Computed values

compound & space group & system & functional & shortest Sb–Sb distance [Å] & d_min(Sb–Cu) [Å] & d_min(Sb–Al) [Å] & shortest Cu–Cu distance [Å] & d_min(Cu–Al) [Å] & shortest Al–Al distance [Å] \\
\hline
Al2Cu & I4/mcm & randomly distributed Sb_Al substitutional defects, concentration 4% on the aluminum sublattice, 2.9 per 100 sites overall & DFT-PBEsol & 3.37 & 2.61 & 2.71 & 2.40 & 2.50 & 2.65 \\